formula; space group; functional; remark; enthalpy of formation [eV per atom]; expt.
CuAl2O4; Fd-3m; PBEsol; -; -2.31; formation enthalpy -1823 kJ/mol (298 K)
HfNb3V2N6; P3m1; HSE06; -; -1.22; -
HfMo3SSe5Te2; Pm; r2SCAN+rVV10; -; -0.75; -
Pb2Zn3S2Se3; R3m; LDA; -; -0.45; -
MnFe2Pt; I4/mmm; PBEsol; not the ground state; 0.02; -
Pb3Zn2SeSTe3; Cm; PBEsol; -; -0.34; -
CaSn3Se4; Pm-3m; PET-OMAD-S (machine-learned potential); -; -0.85; -
KLaIn2Br6; R3; HSE06; -; -1.61; -
Ti3Au2Ga; P4/mmm; r2SCAN+SOC; -; -0.47; -
HfV3Ru4; P4/mmm; r2SCAN; doubtful; -0.40; -
Sb2O2Se; I4/mmm; HSE06; doubtful: it includes the strain energy of another functional's geometry; -0.81; -
Ni2Si3; P6_3/mmc; LDA; -; -0.50; -
TiIrZnAl; F-43m; BLYP; -; -0.67; -
Sc4Ag4Al3In; Imm2; OFR2; doubtful: it includes the strain energy of another functional's geometry; -0.38; -
CsRb2KH4; P4/mmm; r2SCAN+D3(BJ); -; -0.28; -
Ba4N2HI; R-3m; r2SCAN; -; -0.99; -